Calculated properties

* ZrCuSi2 in P4/nmm, -3% biaxial strain in the (001) plane: DFT (r2SCAN) DOS within ~0.2 eV of EF 0.329 states/eV per atom, strain energy Es 21.30 meV atom⁻¹, average in-plane stress (σxx + σyy)/2 (tensile > 0) -7.639 GPa
* AuPb4Rh in #97: MACE-MPA-0 (machine-learned potential) formation energy -0.05 eV/atom
* PbCaRu2O6 in I-42m: DFT-PBEsol DOS within ~0.2 eV of EF 0.739 states/eV per atom, spin polarization near EF -30.29 %, largest local spin magnetic moment μ_spin 0.742 Bohr magnetons
* MgO2Sn in #74: r2SCAN+D3(BJ) average volume per atom 16.3 Å³ per atom
* Pt2GeSi in Pmc21, -0.75% biaxial strain in the (001) plane: DFT-PBE unit-cell parameter a 3.659 angstrom, cell parameter along the b axis 6.068 angstrom, c lattice constant 5.785 angstrom, D_calc 12.69 g/cm³, average nearest-neighbour interatomic distance 2.454 angstrom, minimum first-shell distance around Pt 2.417 angstrom
* Mo4SSe5Te2 in #156, P3m1 configuration, 12% heteroatomic pairs: DFT (LDA) (remark: doubtful: the gap is so narrow that the bands may be inverted) hole conductivity effective mass (directional harmonic mean) 0.975 m0
* B4N3P in C2/m: r2SCAN+SOC (remark: doubtful: it includes the strain energy of another functional's geometry) formation energy -0.67 eV/atom
* ordered Sn0.5Ge0.5 in #186, under biaxial strain of +1.2% in the (11-20) plane: DFT-PBE lowest optical-branch frequency at the BZ center (negative for an imaginary mode) 39.23 1/cm
* ordered Ge0.25Si0.75O2 in #5, at p = 12 GPa: SevenNet-l3i5 (machine-learned potential) (remark: without LO-TO splitting) highest Γ-point phonon frequency 1096 1/cm
* ordered Si0.5Ge0.5 in #51, under biaxial strain of +3% in the (010) plane: AM05 average volume per atom 22.3 Å³ per atom
* AlN4Sc2Y in #66: r2SCAN0 theoretical band-gap energy 2.52 eV
* Bi2CaPb in #123, +0.5% [100] uniaxial strain: DFT (r2SCAN) c lattice constant 4.627 angstrom, D_calc 8.989 g/cm³, average nearest-neighbour interatomic distance 3.455 angstrom, minimum first-shell distance around Bi 3.455 angstrom, distance from bismuth to the furthest atom in its first coordination sphere 3.644 angstrom, average Poisson strain -0.206 %
* Bi2Te3 in R-3m, -1.5% biaxial strain in the (0001) plane: WC (remark: doubtful: the gap is so narrow that the bands may be inverted) hole conductivity effective mass (directional harmonic mean) 0.058 m0; vs experimental value: unstrained Bi2Te3 (R-3m): hole mass 0.21 m_e (300 K)
* N4Nb3Ru in #156: MACE-MPA-0 (machine-learned potential) (remark: doubtful: it relaxed to a cell whose proportions differ from the given one's by over 8%) average volume per atom 11.4 Å³ per atom
* S4SnTa in #164: DFT (LDA) DOS within ~0.2 eV of EF 0.318 states/eV per atom
* InAl3Sb2As2 in C2: DFT-PBEsol average volume per atom 27.0 Å³ per atom